Calculated properties

1. carborundum (SiC) [P6_3/mmc, hexagonal], neutral Si monovacancy, 48-atom host supercell, C-rich regime: DFT (PBE) (remark: doubtful: it includes the strain energy of another functional's geometry) formation energy 2.80 eV
2. Ge3Sn [P3m1], neutral Sn vacancy (site 2 of 2), 32-atom cell, Ge-rich: DFT (r2SCAN) (remark: doubtful: it includes the strain energy of another functional's geometry) formation energy 1.39 eV
3. HfSi4C5 [I-4, tetragonal], neutral Si-on-C antisite defect (next to 1 Hf and 3 Si), pure-element reservoirs, 40-atom supercell: revTPSS (remark: doubtful: it includes the strain energy of another functional's geometry) formation energy 3.00 eV
4. ordered Zr0.25Ti0.75Si2 [Amm2, orthorhombic], neutral Ti-on-Si antisite defect (next to 4 Si, 2 Ti and 2 Zr), pure-element reservoirs, 36-atom supercell: vdW-DF-C09 (remark: doubtful: it includes the strain energy of another functional's geometry) formation energy 1.34 eV
5. indium(II) telluride (InTe) [I4/mcm, tetragonal], neutral In monovacancy (10-fold site), 32-atom host supercell, In-rich regime: DFT-LDA formation energy 0.32 eV
6. ordered PbS0.125Se0.375Te0.5 [C2/m, monoclinic], neutral Te monovacancy (site 1 of 2), pure-element reservoirs, 32-atom supercell: DFT (PBEsol) formation energy 2.07 eV
7. CuRh2Se4 [I4_1/amd, tetragonal], neutral Rh monovacancy, pure-element reservoirs, 28-atom supercell: DFT (PBEsol) formation energy 2.21 eV
8. ordered Sn0.5Ge0.5O [P4/nmm, tetragonal], neutral Sn-on-Ge antisite defect, pure-element reservoirs, 32-atom supercell: r2SCAN+rVV10 formation energy -0.56 eV